Computed values

## ZnNiPr2 in Amm2, no. 38
r2SCAN results
mass per unit volume: 6.88 g/cm3
formation energy with respect to competing phases: 31 meV per atom
electronic density of states at the Fermi level N(E_F): 0.87 per eV per atom

## Cu3RhCa2 in R-3m, no. 166
r2SCAN results
mass per unit volume: 6.15 g/cm3
formation energy with respect to competing phases: -23 meV per atom
E_coh: 3.81 eV/atom
electronic density of states at the Fermi level N(E_F): 0.32 per eV per atom

## IrSc6O12 in R-3, no. 148
r2SCAN results
mass per unit volume: 5.06 g/cm3
formation energy with respect to competing phases: 3 meV per atom
E_coh: 6.62 eV/atom

## MnTiGe in P-62m, no. 189
r2SCAN results
mass per unit volume: 6.37 g/cm3
formation energy with respect to competing phases: -95 meV per atom
E_coh: 4.51 eV/atom
electronic density of states at the Fermi level N(E_F): 0.36 per eV per atom

## Y3C2 in P-3m1, no. 164
r2SCAN+rVV10 results
mass per unit volume: 4.60 g/cm3
formation energy with respect to competing phases: 13 meV per atom
E_coh: 6.12 eV/atom
electronic density of states at the Fermi level N(E_F): 0.35 per eV per atom

## SnCuAsTe in R3m, no. 160
r2SCAN+rVV10 results
mass per unit volume: 5.97 g/cm3
formation energy with respect to competing phases: 20 meV per atom
E_coh: 3.41 eV/atom
electronic density of states at the Fermi level N(E_F): 0.17 per eV per atom

## TlTaO4 in P2/c
r2SCAN results
mass per unit volume: 9.69 g/cm3
formation energy with respect to competing phases: -27 meV per atom
E_coh: 5.72 eV/atom

## TiGe2O6 in P42/mnm
r2SCAN+rVV10 results
mass per unit volume: 5.54 g/cm3
formation energy with respect to competing phases: 32 meV per atom
E_coh: 5.71 eV/atom

## Sn4ZrO10 in P-1, no. 2
r2SCAN results
mass per unit volume: 6.55 g/cm3
formation energy with respect to competing phases: 28 meV per atom
E_coh: 5.36 eV/atom

## Mg2Sr11Si10 in C2/m, no. 12
r2SCAN results
mass per unit volume: 3.33 g/cm3
formation energy with respect to competing phases: 7 meV per atom
E_coh: 3.55 eV/atom
electronic density of states at the Fermi level N(E_F): 0.14 per eV per atom

## Cu3Au-type SnPd3
r2SCAN results
mass per unit volume: 11.35 g/cm3
formation energy with respect to competing phases: -41 meV per atom
E_coh: 4.39 eV/atom
electronic density of states at the Fermi level N(E_F): 0.21 per eV per atom

## Ni2Hg2SF6 in Fd-3m, no. 227
r2SCAN results
mass per unit volume: 7.18 g/cm3
formation energy with respect to competing phases: -28 meV per atom
E_coh: 3.43 eV/atom

## chalcopyrite cadmium germanium diarsenide in I-42d, no. 122
r2SCAN+rVV10 results
mass per unit volume: 5.58 g/cm3
formation energy with respect to competing phases: -15 meV per atom
E_coh: 3.01 eV/atom
observed: density = 5.58 g/cm³ (single crystal, 298 K)

## Al11GaMg17H in P1, no. 1, no spin
r2SCAN results
mass per unit volume: 2.26 g/cm3
E_coh: 2.48 eV/atom
electronic density of states at the Fermi level N(E_F): 0.297 per eV per atom

## niobium hemicarbide (Nb2C) in Pnma, no. 62
r2SCAN results
mass per unit volume: 7.78 g/cm3
formation energy with respect to competing phases: -65 meV per atom
E_coh: 7.42 eV/atom
electronic density of states at the Fermi level N(E_F): 0.20 per eV per atom
observed: Nb2C (Fe2N type, P63/mmc): density = 7800 kg/m³; Nb2C (hexagonal, P63/mmc): cohesive energy = 8.1 eV per atom (atomization energy from thermochemical data at 298 K)

## ReZrSi in Pnma, no. 62
r2SCAN results
mass per unit volume: 10.45 g/cm3
E_coh: 6.66 eV/atom
electronic density of states at the Fermi level N(E_F): 0.739 per eV per atom